Formula	Space group	experiment	Theory	Remark	Result
Be	P63/mmc	-	rev-vdW-DF2	the same as without the splitting, since it has no polar mode	highest zone-centre mode frequency (LO/TO splitting included) 694 1/cm
Ti3AlC2	P63/mmc	-	r2SCAN+D3	the same as without the splitting, since it is a metal in r²SCAN+D3	highest zone-centre mode frequency (LO/TO splitting included) 683 1/cm
H-phase Ti2AlC	-	-	r2SCANh	the same as without the splitting, since it is a metal in r²SCANh	highest zone-centre mode frequency (LO/TO splitting included) 660 1/cm
calcite-type ferric borate	No. 167	-	DFT (PBEsol)	-	highest zone-centre mode frequency (LO/TO splitting included) 1258 1/cm
fluorite-type strontium dichloride	-	zone-centre LO phonon = 243 cm⁻¹ (fluorite)	DFT (r2SCAN)	-	highest zone-centre mode frequency (LO/TO splitting included) 227 1/cm; LO phonon frequency at Γ 227 1/cm
anosovite-type tritantalum pentanitride	-	-	DFT (PBE)	-	highest zone-centre mode frequency (LO/TO splitting included) 917 1/cm
β-Bi2Mo2O9	-	-	revPBE	-	highest zone-centre mode frequency (LO/TO splitting included) 916 1/cm
cubic SrF2	Fm-3m	zone-centre LO phonon = 374 cm⁻¹ (infrared absorption)	revPBE	-	highest zone-centre mode frequency (LO/TO splitting included) 354 1/cm; LO phonon frequency at Γ 354 1/cm
LiH	Fm-3m	zone-centre LO phonon = 1120 cm⁻¹ (NaCl type, infrared reflectivity oscillator fit)	B3LYP	-	highest zone-centre mode frequency (LO/TO splitting included) 1133 1/cm; LO phonon frequency at Γ 1133 1/cm
tetragonal URu2Si2 (uranium ruthenium silicide)	No. 139	-	B3LYP	the same as without the splitting, since it is a metal in B3LYP	highest zone-centre mode frequency (LO/TO splitting included) 374 1/cm
ferroelectric sodium nitrite	-	-	revPBE	-	highest zone-centre mode frequency (LO/TO splitting included) 1302 1/cm
Li2GeO3	Cmc21	-	revPBE+D3	-	highest zone-centre mode frequency (LO/TO splitting included) 876 1/cm
zinc-blende ZnS	No. 216	zone-centre LO phonon = 351 cm⁻¹ (zincblende, Raman)	DFT (r2SCAN)	-	highest zone-centre mode frequency (LO/TO splitting included) 342 1/cm; LO phonon frequency at Γ 342 1/cm
rock-salt europium(II) selenide	-	zone-centre LO phonon = 176 cm⁻¹ (cubic, 4.2 K, Raman scattering)	DFT (r2SCAN)	the same as without the splitting, since it is a metal in r²SCAN	highest zone-centre mode frequency (LO/TO splitting included) 134 1/cm
pyrochlore neodymium zirconium oxide	-	-	DFT (PBEsol)	-	highest zone-centre mode frequency (LO/TO splitting included) 742 1/cm
rock-salt lithium bromide	-	zone-centre LO phonon = 325 cm⁻¹ (NaCl type, infrared reflectivity oscillator fit)	DFT-LDA	-	highest zone-centre mode frequency (LO/TO splitting included) 347 1/cm; LO phonon frequency at Γ 347 1/cm
anatase (titania)	-	-	revPBE	-	highest zone-centre mode frequency (LO/TO splitting included) 798 1/cm
TbPO4	I41/amd	-	hybrid DFT (HSE06)	-	highest zone-centre mode frequency (LO/TO splitting included) 1200 1/cm
hexagonal magnesium diboride	-	-	revPBE+D3	the same as without the splitting, since it is a metal in revPBE+D3	highest zone-centre mode frequency (LO/TO splitting included) 706 1/cm
1T-VSe2	P-3m1	-	rev-vdW-DF2	the same as without the splitting, since it is a metal in rev-vdW-DF2	highest zone-centre mode frequency (LO/TO splitting included) 336 1/cm
1T-titanium(IV) selenide	-	-	vdW-DF3-opt2	the same as without the splitting, since it is a metal in vdW-DF3-opt2	highest zone-centre mode frequency (LO/TO splitting included) 298 1/cm
Ti3GeC2	P63/mmc	-	r2SCAN-L	the same as without the splitting, since it is a metal in r²SCAN-L	highest zone-centre mode frequency (LO/TO splitting included) 664 1/cm
layered LiCoO2	R-3m	-	r2SCAN+D3	-	highest zone-centre mode frequency (LO/TO splitting included) 695 1/cm
trigonal hydrated lime	No. 164	-	BLYP	-	highest zone-centre mode frequency (LO/TO splitting included) 3700 1/cm
rock-salt KCl	Fm-3m	zone-centre LO phonon = 211 cm⁻¹ (at 77 or 295 K)	DFT (PBEsol)	-	highest zone-centre mode frequency (LO/TO splitting included) 205 1/cm; LO phonon frequency at Γ 205 1/cm
scheelite-type barium tungsten oxide	-	-	r2SCAN+rVV10	-	highest zone-centre mode frequency (LO/TO splitting included) 940 1/cm
delafossite copper(I) ferrite	No. 166	-	DFT (r2SCAN)	with HSE06's ε∞	highest zone-centre mode frequency (LO/TO splitting included) 706 1/cm
Na2IrO3	C2/m	-	vdW-DF3-opt2	the same as without the splitting, since it is a metal in vdW-DF3-opt2	highest zone-centre mode frequency (LO/TO splitting included) 530 1/cm
aluminium nitride	-	zone-centre LO phonon = 912 cm⁻¹ (hexagonal, single crystal, E1, infrared spectroscopy)	PBE0	-	highest zone-centre mode frequency (LO/TO splitting included) 932 1/cm
ilmenite-type nickel titanium oxide	-	-	B3LYP	-	highest zone-centre mode frequency (LO/TO splitting included) 773 1/cm
gallium(III) phosphide	-	zone-centre LO phonon = 403 cm⁻¹ (zincblende, Raman)	DFT (PBE)	-	highest zone-centre mode frequency (LO/TO splitting included) 379 1/cm; LO phonon frequency at Γ 379 1/cm
wakefieldite (yttrium vanadate)	-	-	DFT-LDA	-	highest zone-centre mode frequency (LO/TO splitting included) 974 1/cm